DFT results

[r²SCAN+U] AcMn₃Cr₄O₁₂ (Im-3, cubic): field gradient Vzz (Mn) = 9.06 ×10²¹ V/m², field gradient's asymmetry (Mn) = 0.18, quadrupole coupling size (Mn) = 72.3 MHz, highest NQR line (Mn) = 21.5 MHz, field gradient Vzz (Cr) = 0.125 ×10²¹ V/m², field gradient's asymmetry (Cr) = 0.00
[r2SCAN meta-GGA] ZrFe₆Al₆ (Immm, orthorhombic): field gradient Vzz (Zr) = -3.07 ×10²¹ V/m², field gradient's asymmetry (Zr) = 0.15, quadrupole coupling size (Zr) = 13.1 MHz, highest NQR line (Zr) = 3.90 MHz
[r2SCAN meta-GGA] Nb₂VSb (P4₂/mmc, tetragonal): field gradient Vzz (Nb) = -3.27 ×10²¹ V/m², field gradient's asymmetry (Nb) = 0.72, quadrupole coupling size (Nb) = 25.3 MHz, highest NQR line (Nb) = 4.03 MHz, field gradient Vzz (V) = -1.77 ×10²¹ V/m², field gradient's asymmetry (V) = 0.00
[r²SCAN+U] Fe₅Sn(PO₄)₆ (R3, rhombohedral): field gradient Vzz (Sn) = 2.61 ×10²¹ V/m², field gradient's asymmetry (Sn) = 0.18
[r2SCAN meta-GGA] SrNi₄Si₄ (P4₂/nmc, tetragonal): field gradient Vzz (Sr) = -0.36 ×10²¹ V/m², field gradient's asymmetry (Sr) = 0.00, quadrupole coupling size (Sr) = 2.64 MHz, highest NQR line (Sr) = 0.440 MHz, field gradient Vzz (Ni) = 1.36 ×10²¹ V/m², field gradient's asymmetry (Ni) = 0.05
[r2SCAN meta-GGA] Na₁₀SrSn₁₂ (I-43m, cubic): field gradient Vzz (Sr) = 0.00 ×10²¹ V/m², field gradient Vzz (Sn) = -9.48 ×10²¹ V/m², field gradient's asymmetry (Sn) = 0.72
[r2SCAN meta-GGA] CaPd₃P₂ (C2/m, monoclinic): field gradient Vzz (Ca) = -1.23 ×10²¹ V/m², field gradient's asymmetry (Ca) = 0.22, quadrupole coupling size (Ca) = 1.21 MHz, highest NQR line (Ca) = 0.259 MHz
[r²SCAN+rVV10] Sr₄P₂Te (Fd-3m, cubic): field gradient Vzz (Sr) = -1.84 ×10²¹ V/m², field gradient's asymmetry (Sr) = 0.00, quadrupole coupling size (Sr) = 13.6 MHz, highest NQR line (Sr) = 2.26 MHz, field gradient Vzz (P) = -1.49 ×10²¹ V/m², field gradient's asymmetry (P) = 0.00